Computed values

formula	space group	functional	result	experiment
Zr2Al3	Fdd2	r²SCAN+rVV10	crystal density 4.72 g/cm3; formation energy with respect to competing phases 10 meV atom⁻¹; cohesive energy (E$_{coh}$) 5.21 eV/atom; density of states at the Fermi energy 0.48 per eV per atom	density 4.7 g/cm³ (X-ray density)
orthorhombic Mo$_2$IrB$_2$	#58	r2SCAN	crystal density 12.04 g/cm3; formation energy with respect to competing phases 43 meV atom⁻¹; cohesive energy (E$_{coh}$) 6.56 eV/atom; density of states at the Fermi energy 0.47 per eV per atom	-
orthorhombic MgRu$_5$Ga$_6$	#71	r2SCAN	crystal density 9.45 g/cm3; formation energy with respect to competing phases -1 meV atom⁻¹; cohesive energy (E$_{coh}$) 4.54 eV/atom; density of states at the Fermi energy 0.21 per eV per atom	-
monoclinic Pt$_{15}$B$_{16}$As	#8	r2SCAN	crystal density 13.87 g/cm3; formation energy with respect to competing phases 120 meV atom⁻¹; cohesive energy (E$_{coh}$) 5.97 eV/atom; density of states at the Fermi energy 0.18 per eV per atom	-
cubic V$_6$CoPd	#200	r2SCAN	crystal density 7.51 g/cm3; formation energy with respect to competing phases 26 meV atom⁻¹; cohesive energy (E$_{coh}$) 4.74 eV/atom; density of states at the Fermi energy 0.97 per eV per atom	-
chalcopyrite-type BeSiP$_2$	-	r²SCAN+rVV10	crystal density 2.48 g/cm3; formation energy with respect to competing phases -154 meV atom⁻¹; cohesive energy (E$_{coh}$) 4.41 eV/atom	-
trigonal La$_3$IrSi$_6$O$_{18}$	#143	r2SCAN	crystal density 4.59 g/cm3; formation energy with respect to competing phases 126 meV atom⁻¹; cohesive energy (E$_{coh}$) 6.48 eV/atom	-
BaLaGa3O7	Cmm2	r2SCAN	crystal density 5.49 g/cm3; formation energy with respect to competing phases -7 meV atom⁻¹; cohesive energy (E$_{coh}$) 5.54 eV/atom	-
triclinic BaNi$_4$O$_8$	#2	r²SCAN+U	crystal density 4.76 g/cm3; formation energy with respect to competing phases 41 meV atom⁻¹	-
trigonal HgAs$_2$O$_6$	#162	r2SCAN	crystal density 7.15 g/cm3; formation energy with respect to competing phases -60 meV atom⁻¹; cohesive energy (E$_{coh}$) 3.69 eV/atom	-
K2Zn3O4	C2/c	r2SCAN	crystal density 4.31 g/cm3; formation energy with respect to competing phases -17 meV atom⁻¹; cohesive energy (E$_{coh}$) 3.53 eV/atom	-
La3Mg7In4	C2/m	r2SCAN	crystal density 4.70 g/cm3; formation energy with respect to competing phases 10 meV atom⁻¹; cohesive energy (E$_{coh}$) 2.78 eV/atom; density of states at the Fermi energy 0.36 per eV per atom	-
triclinic Cu$_{16}$FeMo$_7$O$_{32}$	#1	r2SCAN	crystal density 5.20 g/cm3; formation energy with respect to competing phases 68 meV atom⁻¹; cohesive energy (E$_{coh}$) 4.84 eV/atom	-
PrHfPt	P4/nmm	r2SCAN	crystal density 11.37 g/cm3; formation energy with respect to competing phases -65 meV atom⁻¹; density of states at the Fermi energy 0.75 per eV per atom	-
trigonal Ho$_3$P$_2$Se	#164	r2SCAN	crystal density 7.76 g/cm3; formation energy with respect to competing phases -13 meV atom⁻¹; density of states at the Fermi energy 0.20 per eV per atom	-
orthorhombic rubidium platinocyanide	#74	r²SCAN+rVV10	crystal density 3.50 g/cm3; formation energy with respect to competing phases 26 meV atom⁻¹; cohesive energy (E$_{coh}$) 5.52 eV/atom	-